[r2SCAN] orthorhombic LiScTi₂O₆ (#26): volume = 10.2 Å³ per atom
[r2SCAN] A15 Mo3Sn (Pm-3n), Cd substituting for Sn, 1 in 8: density of states within about 0.4 eV of the Fermi level = 0.542 states/eV per atom
[PBEsol] TaCrGaC (P-6m2), neutral H interstitial, 32-atom cell: density of states within about 0.4 eV of the Fermi level = 0.662 states/eV per atom, net spin moment of the cell = 0.000 μB, largest spin moment on one atom = 0.000 μB
[optPBE-vdW] orthorhombic La₂Cu₃AuAs₄ (#21), antimony substituting for arsenic (Sb(As)) (site 3 of 3), 1 in 12 (remark: doubtful: it includes the strain energy of another functional's geometry): substitution energy = 0.17 eV
[r2SCAN] tetragonal indium(II) telluride, bismuth substituting for indium (Bi(In)) (4-fold site), 1 in 16: theoretical gap between filled and empty levels = 0.091 eV
[rMS-RPBEl] (100) monoclinic Zn₂Cr₃O₈ surface (#12), 4.7 Å film: density of states within about 0.2 eV of the Fermi level = 0.412 states/eV per atom, spin polarisation near the Fermi level = 100 %, largest spin moment on one atom = 2.172 μB
[HSE06] triclinic Zn₆SiGe₂O₁₂ (#1) (remark: doubtful: it includes the strain energy of another functional's geometry): energy of mixing from Zn2SiO4 and Zn2GeO4 in the R-3 structure = 3.133 meV/atom
[PBEsol] tetragonal VMnGa (#107): volume = 12.3 Å³ per atom